Simulation summary

[r2SCAN+rVV10] vacancy-compensated Na-doped Pca2₁ ZrO₂, Na on 6.25% of cation sites and vacancies on 4.69% of O sites, stress-free, one quasi-random Zr30Na2O61 cell: mean Born effective charge of Na = 1.15 e, mean Born effective charge of Zr = 5.28 e, mean Born effective charge of O = -2.64 e